Task: estimate the PBEsol+SOC result for AuCoP [P4/nmm] (fixed RhCoP cell).
Answer: density of states within about 0.2 eV of the Fermi level 0.741 states/eV per atom